Computed values

orthorhombic SrSi₆N₈ (Imm2, orthorhombic), neutral V_N, N-rich chemical potential, lattice site 4c, frac. coords. [0.21, 0, 0.56] by DFT-r2SCAN → energy of formation with atoms fixed at their unrelaxed positions 5.23 eV, total moment difference (final − initial) 1 Bohr magnetons
(1 2 1̄)-oriented monoclinic Y₂Co₃Si₅ surface (C2/c, monoclinic), terminated by Y₂Co₃Si₅ over Y₂Co₃Si₅ by DFT-r2SCAN → electron work function 4.19 eV
monoclinic CsLiCN₂ (P2/c, monoclinic), V_N by r2SCAN with HSE06 band edges → ZPL for capture of a valence-band hole (initial charge state 0) 3.21 eV, relaxation energy E_rel (hole capture, initial charge 0) 1.06 eV, mean phonon energy ħω for hole capture at q = 0 56 meV, classical barrier ΔEb for non-radiative hole capture in the 0 charge state 1.08 eV, Eem (radiative h⁺ capture, initial charge 0) 2.14 eV, free-to-bound emission linewidth at 300 K (hole capture in charge state 0) 0.64 eV
RbNbO3 (P-1), (001) surface, ending in half a plane of Rb over Rb and O, from the bulk band edges by DFT-HSE06 → ionization potential 5.20 eV
rhombohedral KScO₂ (R3̄m, rhombohedral), Sc_K by r2SCAN with HSE06 band edges → ZPL for capture of a valence-band hole (initial charge state +1) 4.22 eV, relaxation energy E_rel (hole capture, initial charge +1) 1.52 eV, mean phonon energy ħω for hole capture at q = +1 47 meV, lower-bound estimate of the Huang–Rhys parameter S for hole trapping in charge state +1 32.1, classical barrier ΔEb for non-radiative hole capture in the +1 charge state 1.20 eV, Eem (radiative h⁺ capture, initial charge +1) 2.70 eV
(0 0 1)-oriented orthorhombic potassium cadmium trichloride surface (Pnma, orthorhombic), terminated by Cl over Cd by r2SCAN+rVV10 → Cl surface-atom displacement along the outward normal, referenced to the slab center -0.04 Å
TiS3 (P21/m), (100) surface, ending in S over S and Ti by r2SCAN+rVV10 → S surface-atom displacement along the outward normal, referenced to the slab center 0.13 Å
hexagonal ScAl₃C₃ (P6₃/mmc, hexagonal), Cᵢ, optimal growth conditions for forming the defect by r2SCAN with HSE06 band edges → E_form at the VBM (q = +4) 3.55 eV, E_form at the VBM (q = +3) 4.00 eV, E_form at the VBM (q = +1) 4.16 eV
ZrSiO4 (I41/amd), interstitial H, in the growth that favours it most by r2SCAN with HSE06 band edges → E_form (EF at midgap) 1.34 eV
triclinic CrO(SeO₄) (P1̄, triclinic), (1 0 1̄)-oriented surface, terminated by O over O, O and Se and, on the other side, terminated by O over O and Cr by DFT-r2SCAN → mean specific surface energy 0.30 J m⁻², mean tensile surface stress averaged over in-plane directions 0.3 N/m
SrCaTeSe (R3m), F on Te's site by r2SCAN+rVV10 with HSE06 band edges → free-to-bound emission linewidth at 300 K (hole capture in charge state 0) 0.46 eV
YSc3O6 (Ia-3), Mn on Sc's site by r2SCAN with HSE06 band edges (remark: further charges may be stable) → free-to-bound emission linewidth at 300 K (hole capture in charge state -1) 0.70 eV